First-principles data

LuInCr2O8 (P-3m1)
functional: PBEsol
ν (Hill average): 0.324
longitudinal wave velocity of the polycrystalline aggregate: 3.712 km/s
shear sound speed (polycrystalline): 1.894 km/s
θD from elastic constants: 247.1 K

TiMnIrSn (F-43m)
functional: BLYP
ν (Hill average): 0.308
longitudinal wave velocity of the polycrystalline aggregate: 5.093 km/s
shear sound speed (polycrystalline): 2.684 km/s
θD from elastic constants: 355.1 K

TiPd7 (Fm-3m), at 3 GPa
functional: PBEsol
ν (Hill average): 0.342
longitudinal wave velocity of the polycrystalline aggregate: 5.331 km/s
shear sound speed (polycrystalline): 2.612 km/s
θD from elastic constants: 359.3 K

Ru3Co (Imm2)
functional: PBEsol
ν (Hill average): 0.272
longitudinal wave velocity of the polycrystalline aggregate: 6.780 km/s
shear sound speed (polycrystalline): 3.792 km/s
θD from elastic constants: 540.2 K